DFT results

Crystal	Space group	Case	Method	Result
LuZrCdTl₅	P4/mmm, no. 123	compare: mixture	RPBE	V0 (RPBE) 26.22 Å³ per atom; RPBE formation energy 0.003 eV per atom
Li₃UF₆	Cmcm, no. 63	compare: mixture	RPBE	V0 (RPBE) 11.77 Å³ per atom; RPBE formation energy -3.009 eV per atom; RPBE max. site moment 2.51 Bohr magnetons
LiGa₂	P6₃/mmc, no. 194	compare: mixture	RPBE	V0 (RPBE) 18.30 Å³ per atom; RPBE formation energy -0.233 eV per atom